1. gaseous TaCl3(OtBu)⁻, singlet, anion of: (tert-butoxo)trichlorotantalum: r2SCAN-D4//ωB97X-D3(BJ) electronic energy difference (triplet minus singlet) 0.17 eV
2. Cl/GaN(0001) at θ = 0.75 Cl per surface Ga: r2SCAN on r2SCAN+rVV10 geometries (remark: the slab has an unscreened polarization field) out-of-plane electronic dielectric constant at the center of a thin slab 5.4
3. gas-phase reaction InH2(OEt) → InH + EtOH: transition-state theory on CCSD(T)//PBE0-D3(BJ) (remark: not checked against measurements) log10 of the high-pressure-limit unimolecular rate constant k∞ in s⁻¹ at 200 °C -6.6, log10 of the high-pressure-limit unimolecular rate constant k∞ in s⁻¹ at 300 °C -3.1, log10 of the high-pressure-limit unimolecular rate constant k∞ in s⁻¹ at 400 °C -0.7
4. gas-phase dissociative ionization e⁻ + (SiH2O)3 → H5O3Si3⁺ (SMILES O1[SiH]O[SiH2]O[SiH2]1) + H + 2 e⁻, parent molecule: cyclotrisiloxane: PBE0-D3(BJ)//ωB97X-D3(BJ) (remark: not checked against measurements) thermochemical threshold at 0 K 10.64 eV
5. reaction CO* → C* + O* on Rh(111) precovered with 4.0 CHC per nm², 1.01 nm² of surface per periodic cell: optB88-vdW//rev-vdW-DF2 (remark: the same calculation in rev-vdW-DF2 missed its lab check on clean surfaces' barriers; the surface itself rearranges; the layer rearranges into a lower form than its reference; the barrier may be too high, as the path starts above the reactants' lowest state; the layer rearranges into a higher form than its reference, and a lower one may exist) E_a,rev (from separately adsorbed products) 1.85 eV
6. [Cd(OH)4]²⁻ dianion in the aqueous phase, T-4 geometry, singlet spin state: B3LYP-D4/C-PCM with no outer waters (remark: a structure keeps a stray imaginary mode) length of the O–H bond to the most positive H atom 0.968 angstrom, ZPVE 117.7 kJ mol⁻¹, harmonic ν_s(Cd–L) 382 1/cm, coordination number of cadmium 4
7. cubic Laves phase Al2Lu: r2SCAN with spin–orbit coupling (remark: not checked against measurements) electron-phonon mass enhancement parameter λ 0.348, transport electron-phonon coupling constant λ_tr 0.359, Allen-Dynes logarithmic average phonon frequency 19.8 meV
8. diamond(100) slab with F surface coverage of 19.8 atoms per square nanometre, built from the bare (2×1) surface with symmetric dimers, removal of one surface atom as CF4(g), simulation cell with a 1.01 nm² cross-section parallel to the surface: RPBE//r2SCAN+rVV10 (remark: not checked against measurements; a rebuilt layer, which a real surface needn't reach; an upper bound; r2SCAN+rVV10's magnetism here may be an artefact; this coverage is unstable against its neighbours, or a lower structure was missed) minimum removal energy over the sites sampled, any ligands coming from the surface -2.26 eV
9. otherwise chlorine-covered germanium (001)-(2×1) surface, reaction H* + H* → H2(g) (recombinative desorption) at the two atoms of one dimer (Ge-H and Sn-H), cell cross-section 2.56 nm² parallel to the surface: r2SCAN+rVV10 (remark: this method missed its lab check on barriers; the surface rearranged as it relaxed) activation energy barrier (E_a) 1.75 eV, reverse barrier from the adsorbed products 0.89 eV
10. Ta grown pseudomorphically on the clean ZrN(100) surface, 2-ML overlayer: r2SCAN+rVV10 work function, φ 3.98 eV, nearest-neighbor distance from the first layer to substrate N 2.19 angstrom, q_Bader per atom (first layer) 0.13 e, magnitude of the topmost atomic layer's Hirshfeld magnetic moment per atom (spin only) 0.00 Bohr magnetons, d-band center (ε_d) of the topmost layer relative to E_F 1.04 eV
11. the gas-phase dissociative ionization e⁻ + SiHBr2I → SiHBr2 + I⁺ + 2 e⁻: ωB97M-V//ωB97X-D3(BJ) (remark: not checked against measurements) thermochemical threshold at 0 K 13.36 eV
12. the reaction BHCl2* → BHCl* + Cl* on Mo(110): r2SCAN+rVV10//rev-vdW-DF2 (remark: not checked against measurements) reaction energy with each species adsorbed separately -1.06 eV
13. Sn(NMe2)4 adsorbed on Si0.5Ge0.5(100)-(2×1), with one H on each dimer atom, 0.82 intact molecules per nm²: RPBE-D3//r2SCAN+rVV10 (remark: not checked against measurements; one random arrangement of the alloy; at best metastable, as a reacted form is lower in r2SCAN+rVV10) energy of adsorption, negative when adsorption is favorable -0.61 eV
14. OH-terminated amorphous SiO2 (4.1 OH nm⁻²), band of the Si-C stretch of CH2 bonded to C and Si (mixed with the skeletal bend at Si bonded to C, two Cl and O; one mode per cell) at the reacting site after the step O-H* + Si(nPr)Cl3 → O-Si(nPr)Cl2* + HCl, cell covering 1.5 square nanometres: DFT (PBEsol) (remark: such values missed their lab check in r2SCAN+rVV10; one small patch, and a learned potential made the glass; the product may have lower forms) harmonic vibrational frequency 760 1/cm
15. gas-phase reaction AlH3(NEtMe2) → AlH3 + NEtMe2: CCSD(T)//PBE0-D3(BJ) bond-breaking enthalpy at 298 K 135.3 kJ mol⁻¹
16. hydroxylated wurtzite ZnO(0001), with 5.6 bridging OH per nm², C atom (in CH3; bonded to 3 H, and to Zn of the surface) of reacted InMe3 (split into C2H6In (on O) and CH3 (on Zn)), coverage 0.92 per nm²: PBEsol ΔSCF on r2SCAN+rVV10 geometries (remark: its lab check passed, but had no case like this; the slab has an unscreened polarization field; the slab's own field lowers the top's lines by roughly 0.2 eV against the substrate's; other products may be lower) binding energy E_b of the carbon 1s level with respect to the vacuum level of the surface without adsorbates (calibrated to one measured line) 286.30 eV
17. indium gallium oxide (amorphous, 1 In per 1 Ga), In atom (neighbours O at 2.07, 2.10, 2.12, 2.22, 2.33 and 2.40 Å; nearest metal Ga at 2.98 Å; 5.49 Å from the defect) at an O vacancy (charge +1; the missing O was bonded to 2 In and 1 Ga; nearest metals In at 2.0 Å, In at 3.0 Å, Ga at 3.1 Å, Ga at 3.2 Å and Ga at 3.3 Å): r2SCAN meta-GGA (remark: not checked against measurements; a learned potential made the glass; this method's Ga and In couplings were 30 to 70% too small in two measured radicals; the isotropic part lacks core polarization; this form is never the stable one in HSE06) isotropic hyperfine interaction with the indium-115 nucleus 63.3 MHz, A_min(¹¹⁵In) (hyperfine principal value of smallest magnitude) 61.7 MHz, ¹¹⁵In hyperfine interaction along the principal axis of second-strongest coupling 62.1 MHz, largest-magnitude principal value of the ¹¹⁵In hyperfine tensor 66.2 MHz
18. Ti vacancy in a stack of monoclinic HfO2(010) between TiN(001) electrodes with 3.7 more O per nm², at a depth of 4.2 Å into the electrode from interface 1, bonded to 6 N, 9.4×10¹³ cm⁻²: r2SCAN meta-GGA (remark: one site in one model; only its sign was checked against measurements) change in n-type Schottky barrier height, ΔSBH_n (positive with rising EWF) 0.00 eV
19. atomic Cl adsorbed on Ni/Si-terminated NiSi(010) (axes b < a < c): RPBE//rev-vdW-DF2 (remark: the same calculation in rev-vdW-DF2 missed its lab check) E_ad (negative = bound) -3.18 eV, formation energy ΔE_f with respect to gaseous HCl and H2 -0.98 eV
20. gallium zinc oxide (amorphous, 5 Ga per 1 Zn), O atom (bonded to 3 Ga at 1.85 to 1.97 Å) (the lower in coupling of 2 such), non-defective cell, melt-quench realization 2: r2SCAN with semicore states (remark: such values missed their lab check; a learned potential made the glass) NQCC C_Q for ¹⁷O 5.76 MHz
21. InGaZnO4 (P2/m), Hf on In's site next to interstitial O, Ga and Zn ordered in rows, charge +1, C1 but nearly Cs symmetry: RPBE at r2SCAN's lattice bond length r(O–O) in the defect center 1.464 angstrom
22. bare monoclinic-phase HfO2 (001) substrate, Si atom (in C3H9Si; bonded to 3 C, and to O of the surface) of reacted SiMe3Cl (split into C3H9Si (on O) and Cl (on Hf)), surface coverage 0.95 nm⁻²: PBEsol ΔSCF on r2SCAN+rVV10 geometries (remark: its lab check passed, but had no case like this; the surface is metastable, as it has a lower form; other products may be lower) binding energy E_b of the silicon 2p3/2 level with respect to the vacuum level of the surface without adsorbates (calibrated to one measured line) 106.14 eV
23. amorphous 1:3:6 indium-gallium-zinc oxide, In atom (bonded to 5 O; 2.72 Å from the defect) at interstitial H (charge -1; as H on metal; nearest metals Zn at 1.6 Å, Zn at 1.6 Å, In at 2.7 Å, Zn at 3.1 Å and Zn at 3.2 Å): HSE06 on r2SCAN geometries (remark: such values missed their lab check, which had only other elements; a learned potential made the glass; usually not the lowest form at this charge; includes a lasting rearrangement of the glass) indium-115 quadrupolar coupling C_Q -389 MHz
24. bixbyite In2O3 (Ia-3), N on O's site next to interstitial F, charge -1, spin 1/2, about C1 symmetry, nucleus: In with 5 O at 2.14 to 2.29 Å and 1 N at 2.18 Å, 2.18 Å from the atom with the most spin: PBEsol on HSE06 geometries (remark: a lower, rearranged state exists; the isotropic part lacks core polarization) ¹¹⁵In isotropic hyperfine constant -163 MHz, anisotropic ¹¹⁵In hyperfine interaction constant b (A∥ = a + 2b) -2.46 MHz
25. cuprite (Cu2O), indium substituting for copper (In_Cu): r2SCAN meta-GGA Bader charge of the In atom in charge state +2 1.17 e, Bader charge of the In atom in charge state +1 0.92 e, Bader charge of the In atom in charge state 0 0.70 e
26. clean TiN(100), reaction PhPO3H2 → C6H6O3P* + H* (by O-H scission, with the H going to the surface's N; PhPO3H2 = phenylphosphonic acid), surface cell area 1.16 nm², p = 10 Pa: transition-state theory on r2SCAN+rVV10 (remark: this method missed its lab check on sticking probabilities; an upper limit; no saddle was found) log10 of the net rate per site in s⁻¹ at 150 °C, for this reaction in the absence of competing ones 4.3, log10 of the net rate per site in s⁻¹ at 250 °C, for this reaction in the absence of competing ones 4.3, log10 of the net rate per site in s⁻¹ at 350 °C, for this reaction in the absence of competing ones 4.2, log10 of the net rate per site in s⁻¹ at 450 °C, for this reaction in the absence of competing ones 4.2
27. indium zinc oxide (amorphous, 2 In per 1 Zn), O atom (bonded to 3 In at 2.03 to 2.13 Å), non-defective cell, melt-quench realization 1: HSE06 on r2SCAN geometries (remark: such values missed their lab check; a learned potential made the glass) NQCC C_Q for ¹⁷O 4.03 MHz
28. reactant complex of the gas-phase oxidative addition Ir(EtCp) + CH3CH2I → Ir(C2H5)(EtCp)I, triplet multiplicity: PBE0-D3(BJ)//ωB97X-D3(BJ) (remark: not checked against measurements; strong spin-orbit coupling is left out) enthalpy relative to the separated reactants at 298 K -151.3 kJ mol⁻¹
29. alpha-Al2O3 (R-3c), C on Al's site next to N on O's site, in its lowest form at each charge: r2SCAN meta-GGA (remark: not checked against measurements) lowest principal value of the force dipole tensor at defect charge q = 0 (positive when it dilates the crystal) -4.5 eV, P_2 (q = 0), elastic dipole tensor eigenvalue with P_1 ≤ P_2 ≤ P_3 (positive for expansion) -2.0 eV, largest principal value of the elastic dipole tensor in charge state 0 (positive for lattice expansion) 9.8 eV
30. yttrium-substituted HfO2 in the ferroelectric o-phase (Pca21) with a cation doping level of 6.25%, a compensating vacancy concentration of 1.56% of O sites and sequential dopant filling of adjacent (001) cation layers, zero stress, Hf30Y2O63 supercell, single domain, axis 1 ∥ long axis, axis 3 ∥ P (fluorite reference): r2SCAN meta-GGA (remark: not checked against measurements) elastic stiffness coefficient c11 (Voigt notation) 373 GPa, elastic stiffness coefficient c22 (Voigt notation) 399 GPa, elastic stiffness coefficient c33 (Voigt notation) 392 GPa, elastic stiffness coefficient c23 (Voigt notation) 130 GPa, elastic stiffness coefficient c13 (Voigt notation) 109 GPa, elastic stiffness coefficient c12 (Voigt notation) 146 GPa
31. AlClF2 adsorbed on the (110) facet of Al3Ti with Al as the terminating layer: rev-vdW-DF2 (remark: this method missed its lab check) E_ad (negative = bound) -2.19 eV, formation energy w.r.t. Al(s) + HCl(g) + HF(g) + H2(g) -5.68 eV
32. amorphous 3:1:2 indium-gallium-zinc oxide, O atom (neighbours Zn at 1.99 Å (which has 4 O), In at 2.14 Å (5 O), In at 2.30 Å (5 O), In at 2.39 Å (4 O); 2.97 Å from the defect) at an O vacancy (charge 0; the missing O was bonded to 3 In and 1 Zn; nearest metals Zn at 1.5 Å, In at 2.0 Å, In at 2.4 Å, In at 2.7 Å and In at 3.4 Å), 1 eV line broadening, absolute energy scale set by the measured peak of ZnO: r2SCAN with a full core hole (remark: not checked against measurements; a learned potential made the glass; includes a lasting rearrangement of the glass) X-ray absorption cross-section σ at O K-edge peak 1 of 2 0.76 Mb, O K-edge XANES peak height (absolute cross section, 2nd of 2 peaks) 0.88 Mb